DFT results

HSE06 ΔSCF on r²SCAN geometries run on amorphous InGaZnO_x (In/Ga/Zn molar ratio 2/3/1), O atom (neighbours Ga at 1.87 Å (which has 5 O), Ga at 1.92 Å (4 O), Zn at 2.05 Å (5 O); 2.42 Å from the defect) at an O vacancy holding one H (charge -1; as H on metal; the missing O was bonded to 1 In, 2 Ga and 1 Zn; nearest metals Zn at 1.6 Å, Ga at 2.0 Å, Ga at 2.1 Å, In at 2.5 Å and Ga at 2.9 Å) (remark: not checked against measurements; a learned potential made the glass; it may ionize in a larger cell; metals trap two of the electrons, and in HSE06 such forms are almost never as stable as charge +1; without the cell's charged background, about 0.2 eV higher per unit of positive charge) finished: ΔE_B(O 1s) with respect to the pristine-film O average = -0.13 eV
HSE06 ΔSCF run on HfO2/SiO2 on (001) Si0.5Ge0.5 coherently strained to silicon, O atom (bonded to 2 Si at 1.67 to 1.69 Å and 1 Hf at 2.48 Å; 0.6 Å into the amorphous SiO2 from the SiO2/HfO2 interface nearest the channel's lower face) in a stack (remark: atoms' shifts narrowly missed their lab check; one small model of the interface; the alloy is an ordered stand-in) finished: O 1s CLS (ref. mean BE inside a-SiO2 on the upper channel surface) = 0.51 eV
PBEsol ΔSCF on r²SCAN+rVV10 geometries run on Si0.5Ge0.5(100)-(2×1), with one Cl on each dimer atom, O atom (bonded to O, and to Si of the surface; O-O 1.51 Å, O-surface Si 1.76 Å) of intact adsorbed O2, coverage 0.82 per nm² (remark: not checked against measurements; one random arrangement of the alloy; at best metastable, as a reacted form is lower; a bond of the surface opens; less sure, as electrons probably drifted into a level that the hole pulls down) finished: XPS chemical shift of O 1s vs. O bonded to 2 H in H2O(g) = -3.00 eV
LAK ΔSCF on r²SCAN geometries run on non-crystalline In2O3, O atom (neighbours In at 2.16 Å (which has 5 O), In at 2.19 Å (5 O), In at 2.24 Å (5 O); 2.52 Å from the defect) at an O vacancy with one H 3.3 Å away (charge -1; as H on metal; the missing O was bonded to 3 In; the metals nearest to the vacant site are In at 1.4 Å, In at 1.9 Å, In at 2.3 Å, In at 3.1 Å and In at 3.8 Å) (remark: not checked against measurements; a learned potential made the glass; metals trap two of the electrons, and in HSE06 such forms are almost never as stable as charge +1; without the cell's charged background, about 0.2 eV higher per unit of positive charge) finished: ΔE_B(O 1s) with respect to the pristine-film O average = -1.23 eV
r²SCAN ΔSCF run on amorphous In-Ga-Zn oxide (In:Ga:Zn = 1:1:4), O atom (neighbours Ga at 1.94 Å (which has 4 O), Ga at 1.97 Å (4 O), Zn at 2.05 Å (4 O), In at 2.28 Å (6 O); 3.81 Å from the defect) at an O vacancy with one H 3.6 Å away (charge -1; as H on metal; the missing O was bonded to 2 In and 2 Zn; the metals nearest to the vacant site are In at 1.8 Å, In at 2.1 Å, Zn at 2.3 Å, Zn at 2.4 Å and In at 3.5 Å) (remark: not checked against measurements; a learned potential made the glass; it may ionize in a larger cell; metals trap two of the electrons, and in HSE06 such forms are almost never as stable as charge +1; without the cell's charged background, about 0.2 eV higher per unit of positive charge) finished: ΔE_B(O 1s) with respect to the pristine-film O average = 0.39 eV
HSE06 ΔSCF run on o-Hf0.5Zr0.5O2(100) on a-SiO2, O atom (bonded to 1 Si at 1.60 Å and 1 Hf at 2.00 Å with an angle of 127°; 2.9 Å from the defect's centre; 1.2 Å into the amorphous SiO2 from the interface) at an O vacancy with added N (charge -1; 0.8 Å into the orthorhombic Hf0.5Zr0.5O2 from the interface) in a stack (remark: atoms' shifts narrowly missed their lab check; one small model of the interface; the alloy is an ordered stand-in) finished: defect-induced shift in the O 1s binding energy of the same atom = -0.30 eV
LAK ΔSCF on r²SCAN geometries run on amorphous In-Ga oxide (In:Ga = 1:1), O atom (neighbours In at 2.05 Å (which has 4 O), In at 2.16 Å (5 O), In at 2.31 Å (6 O), In at 2.35 Å (6 O); 2.18 Å from the defect) at an O vacancy (charge +2; the missing O was bonded to 3 In and 1 Ga; nearest metals In at 2.4 Å, In at 2.4 Å, Ga at 2.5 Å, In at 2.6 Å and Ga at 3.1 Å) (remark: not checked against measurements; a learned potential made the glass; includes a lasting rearrangement of the glass; without the cell's charged background, about 0.2 eV higher per unit of positive charge) finished: ΔE_B(O 1s) with respect to the pristine-film O average = 0.04 eV
HSE06 ΔSCF on r²SCAN+rVV10 geometries run on hydroxylated hexagonal La2O3(0001), with 10.0 OH per nm², O atom (in C5H7O2; bonded to C, and to La of the surface) of reacted acetylacetone (enol) (split into C5H7O2 (on La) and H (on O)), coverage 0.83 per nm² (remark: not checked against measurements; one of several forms of this termination; the surface is metastable, as it has a lower form; other products may be lower; a little less sure, as it converged slowly) finished: O 1s XPS chemical shift from O bound to C in gas-phase acetylacetone (Hacac) = -2.14 eV
HSE06 ΔSCF run on HfO2/Si(001) interface, O atom (bonded to 1 Si at 1.64 Å and 1 Hf at 2.07 Å with an angle of 136°; 4.1 Å from the defect's centre; 0.9 Å into the amorphous HfO2 from the interface) at a Si dangling bond (backed by two Si and one O) with added OH (charge 0; 0.4 Å into the amorphous HfO2 from the interface) in a stack (remark: atoms' shifts narrowly missed their lab check; one small model of the interface) finished: defect-induced shift in the O 1s binding energy of the same atom = -0.40 eV
HSE06 ΔSCF on r²SCAN+rVV10 geometries run on (101)-oriented α-cristobalite SiO2 with a single-silanol surface concentration of 4.9 × 10¹⁴ cm⁻², O atom (in C2H6ClO3Si; bonded to 2 O) of the adsorbed product of the step O-SiMe2Cl* + O3 → O-SiMeCl(OOOMe)* (earlier: SiMe2Cl2 binds at O-H and loses Cl as HCl), θ = 0.61 nm⁻² (remark: not checked against measurements; the product may have lower forms; less sure, as electrons probably drifted into a level that the hole pulls down) finished: O 1s core-level shift relative to O bonded to 2 O in gas-phase O3 = -6.44 eV
LAK ΔSCF on r²SCAN geometries run on (010)-oriented monoclinic HfO2 between (110)-oriented tungsten electrodes with an additional 5.6 oxygen atoms per square nanometre, O atom (bonded to 2 Hf at 2.05 to 2.17 Å and 2 W at 2.08 to 2.34 Å; 2.4 Å from the defect's centre; 1.8 Å into the monoclinic HfO2(010) from the electrode's outer plane) at interstitial H (1.3 Å outside the electrode's outer plane) in a stack (remark: atoms' shifts narrowly missed their lab check; one small model of the interface; the shift's zero is unsure by a few tenths of an eV) finished: BE(O 1s) − mean BE(O 1s in defect-free monoclinic HfO2(010), 3–5.5 Å from the metal) = -0.04 eV
LAK ΔSCF on r²SCAN geometries run on amorphous ternary oxide containing gallium and zinc in a mole ratio of 1 to 5, O atom (neighbours Ga at 1.80 Å (which has 4 O), Zn at 1.89 Å (4 O), Zn at 1.98 Å (4 O)), undefected host, quenched structure no. 3 (remark: not checked against measurements; a learned potential made the glass) finished: ΔE_B(O 1s) with respect to the pristine-film O average = -0.35 eV
LAK ΔSCF on r²SCAN geometries run on amorphous InGaZnO_x (In/Ga/Zn molar ratio 10/1/1), O atom (neighbours In at 2.02 Å (which has 5 O), In at 2.08 Å (5 O), In at 2.12 Å (6 O)), undefected host, quenched structure no. 7 (remark: not checked against measurements; a learned potential made the glass) finished: ΔE_B(O 1s) with respect to the pristine-film O average = -0.61 eV
PBEsol ΔSCF on HSE06 geometries run on Si4O5N2/Si(001) interface, added O atom (bonded to 1 H at 0.96 Å and 1 Si at 1.63 Å with an angle of 115°; 4.0 Å into the amorphous Si4O5N2 from the interface) at a Si dangling bond (backed by two N and one O) with added OH (charge 0; 4.2 Å into the amorphous Si4O5N2 from the interface) in a stack (remark: atoms' shifts narrowly missed their lab check; one small model of the interface) finished: ΔBE(O 1s) vs. the interior mean of defect-free amorphous Si4O5N2 = -0.10 eV, O 1s binding energy shift due to initial-state effects, relative to the line averaged over the interior of the amorphous Si4O5N2 before the defect is introduced = -0.21 eV, core-hole relaxation contribution to the O 1s chemical shift vs. the defect-free a-Si4O5N2 interior average = 0.11 eV
HSE06 ΔSCF on r²SCAN geometries run on amorphous ternary oxide containing indium and zinc in a mole ratio of 1 to 1, O atom (neighbours Zn at 1.98 Å (which has 5 O), In at 2.07 Å (5 O), In at 2.20 Å (6 O); 2.72 Å from the defect) at interstitial H (charge -1; as H on metal; nearest metals Zn at 1.7 Å, Zn at 1.7 Å, Zn at 2.1 Å, In at 3.4 Å and Zn at 3.5 Å) (remark: not checked against measurements; a learned potential made the glass; usually not the lowest form at this charge; includes a lasting rearrangement of the glass; without the cell's charged background, about 0.2 eV higher per unit of positive charge) finished: ΔE_B(O 1s) with respect to the pristine-film O average = -1.03 eV
LAK ΔSCF on r²SCAN geometries run on monoclinic HfO2(010) slab contacted on both sides by TiN(001), with a surplus of 3.7 O atoms nm⁻², O atom (bonded to 2 Hf at 1.97 to 2.12 Å and 1 La at 2.25 Å; bonded to the added La; 4.4 Å into the monoclinic HfO2(010) from the electrode's outer plane) at La on Hf's site (2.8 Å into the monoclinic HfO2(010) from the electrode's outer plane) in a stack (remark: atoms' shifts narrowly missed their lab check; one small model of the interface; the shift's zero is unsure by a few tenths of an eV) finished: BE(O 1s) − mean BE(O 1s in defect-free monoclinic HfO2(010), 3–5.5 Å from the metal) = -0.83 eV